First-principles data

Rh3Zn2 [P4/mmm]
functional: r²SCAN
single-crystal elastic constant C11: 283 GPa
single-crystal elastic constant C12: 163 GPa
single-crystal elastic constant C13: 186 GPa
single-crystal elastic constant C33: 253 GPa
single-crystal elastic constant C44: 137 GPa
single-crystal elastic constant C66: 113 GPa

GaZrGe [Cmcm]
functional: r²SCAN
single-crystal elastic constant C44: 68.0 GPa
single-crystal elastic constant C55: 125 GPa
single-crystal elastic constant C66: 82.4 GPa

SnBSe₃ [P1]
functional: r2SCAN+rVV10
single-crystal elastic constant C44: 8.8 GPa
single-crystal elastic constant C55: 17.0 GPa
single-crystal elastic constant C66: 15.4 GPa
single-crystal elastic constant C14: -2.8 GPa
single-crystal elastic constant C15: 3.9 GPa
single-crystal elastic constant C16: 13.7 GPa

PdSr [Cmcm]
functional: r²SCAN
single-crystal elastic constant C11: 63.6 GPa
single-crystal elastic constant C12: 28.2 GPa
single-crystal elastic constant C13: 30.7 GPa
single-crystal elastic constant C22: 63.6 GPa
single-crystal elastic constant C23: 36.9 GPa
single-crystal elastic constant C33: 66.6 GPa

SrFePO₄F₂ [P2₁/c]
functional: r2SCAN+U
single-crystal elastic constant C11: 197 GPa
single-crystal elastic constant C12: 68.2 GPa
single-crystal elastic constant C13: 68.1 GPa
single-crystal elastic constant C22: 127 GPa
single-crystal elastic constant C23: 54.9 GPa
single-crystal elastic constant C33: 166 GPa

FeSiB [C2/m]
functional: r²SCAN
single-crystal elastic constant C44: 161 GPa
single-crystal elastic constant C55: 174 GPa
single-crystal elastic constant C66: 188 GPa
single-crystal elastic constant C15: 44.3 GPa
single-crystal elastic constant C25: -42.0 GPa
single-crystal elastic constant C35: 50.0 GPa

Pd₂ZrLa [P4/mmm]
functional: r²SCAN
single-crystal elastic constant C11: 140 GPa
single-crystal elastic constant C12: 79.2 GPa
single-crystal elastic constant C13: 75.4 GPa
single-crystal elastic constant C33: 151 GPa
single-crystal elastic constant C44: 16.1 GPa
single-crystal elastic constant C66: 39.4 GPa

C16H12N4O4Zn [C2/c]
functional: r2SCAN+rVV10
single-crystal elastic constant C46: 1.8 GPa

Ba2IrPdAl4 [Amm2]
functional: r²SCAN
single-crystal elastic constant C11: 107 GPa
single-crystal elastic constant C12: 46.3 GPa
single-crystal elastic constant C13: 36.2 GPa
single-crystal elastic constant C22: 142 GPa
single-crystal elastic constant C23: 26.9 GPa
single-crystal elastic constant C33: 77.6 GPa

LiBaZr2F11 [I4/m]
functional: r²SCAN
single-crystal elastic constant C11: 136 GPa
single-crystal elastic constant C12: 23.0 GPa
single-crystal elastic constant C13: 39.3 GPa
single-crystal elastic constant C33: 114 GPa
single-crystal elastic constant C44: 21.1 GPa
single-crystal elastic constant C66: 45.9 GPa

Al₂GaPdSc₃Ge₂ [Amm2]
functional: r²SCAN
single-crystal elastic constant C44: 43.1 GPa
single-crystal elastic constant C55: 85.9 GPa
single-crystal elastic constant C66: 88.6 GPa

HfMn4B2 [Cmmm]
functional: r²SCAN
single-crystal elastic constant C44: 133 GPa
single-crystal elastic constant C55: 147 GPa
single-crystal elastic constant C66: 169 GPa

Mn₂ZrF₈·6H₂O [C2/c]
functional: r2SCAN+U+rVV10
single-crystal elastic constant C46: -2.5 GPa

Cs2Se2O5 [Cm]
functional: r2SCAN+rVV10
single-crystal elastic constant C11: 35.3 GPa
single-crystal elastic constant C12: 21.1 GPa
single-crystal elastic constant C13: 13.7 GPa
single-crystal elastic constant C22: 62.1 GPa
single-crystal elastic constant C23: 19.1 GPa
single-crystal elastic constant C33: 33.1 GPa

C₁₀H₁₅ClN₄O₂S [P-1]
functional: r2SCAN+rVV10
single-crystal elastic constant C11: 16.6 GPa
single-crystal elastic constant C12: 7.8 GPa
single-crystal elastic constant C13: 11.4 GPa
single-crystal elastic constant C22: 29.5 GPa
single-crystal elastic constant C23: 9.6 GPa
single-crystal elastic constant C33: 28.7 GPa

AgRh₂Ba₆ [P-31m]
functional: r²SCAN
single-crystal elastic constant C11: 30.4 GPa
single-crystal elastic constant C12: 13.8 GPa
single-crystal elastic constant C13: 10.2 GPa
single-crystal elastic constant C33: 25.5 GPa
single-crystal elastic constant C44: 6.5 GPa
single-crystal elastic constant C15: -1.8 GPa